Calculated properties

According to HSE06 hybrid DFT, Al1 O6 Ta1 Ti1 [P-31c] has a calculated band gap of 3.98 eV. At the HSE06 hybrid DFT level, C14H6Br2O2 [P-1] shows a calculated band gap of 2.13 eV. According to r2SCAN meta-GGA, B2 Co5 Mg2 Mo1 [P4/mbm] has a calculated band gap of 0.00 eV. At the GW (G₀W₀@r2SCAN) level, Ge(TeO3)2 [P21/c] shows a calculated band gap of 6.25 eV. At the HSE06 hybrid DFT level, C₁₂H₁₆FeN₂O₈ [P-1] shows a calculated band gap of 2.18 eV. At the r2SCAN+U level, SrNiCoF6 [P-31c] shows a calculated band gap of 4.08 eV. At the HSE06 hybrid DFT level, Bi1 Cd1 Sb1 [P-1] shows a calculated band gap of 0.00 eV. According to HSE06 hybrid DFT, Mg1 O12 Rh3 Sr4 [Im-3m] has a calculated band gap of 0.00 eV. At the HSE06 hybrid DFT level, Ca2 Ir1 K3 O6 [C2/m] shows a calculated band gap of 1.72 eV. At the r2SCAN+rVV10 level, NaH4I [Immm] shows a calculated band gap of 4.99 eV. According to r2SCAN meta-GGA, Pt1 Y1 Zn1 [P-62m] has a calculated band gap of 0.00 eV. At the HSE06 hybrid DFT level, LTA-type zeolite silicon(IV) oxide shows a calculated band gap of 7.37 eV. Experimentally, SiO2 (phase not stated) has a band gap of 9.0 eV (indirect).